* RbMgAgTe2 (space group I-4m2): PBEsol lowest optical-branch frequency at the BZ center (negative for an imaginary mode) 47.86 cm-1, ⟨ε_∞⟩ 6.357, orientation-averaged phonon thermal conductivity at 300 K 0.634 W/mK, κ_lat ⊥ c at 300 K 0.777 W/mK, lattice thermal conductivity κ_L along c at 300 K 0.347 W/mK, average lattice thermal conductivity of the isotopically pure crystal at 300 K 0.645 W/mK